- HfO2(110) (Pca21) with a SiO2(001) (P41212) overlayer, fit 2: r2SCAN+rVV10 with HSE06 band edges barrier height for holes going from SiO2 to HfO2 0.168 eV, barrier height for electrons going from HfO2 to SiO2 1.68 eV